Task: estimate the r²SCAN result for Lu2C2N4O [C2/c].
Answer: mean distance from the Lu site to its 8 nearest neighbours 2.445 Å

Task: estimate the HSE06 result for Li4LuSc3Te8 [C2/m].
Answer: mean distance from the Lu site to its 8 nearest neighbours 3.110 Å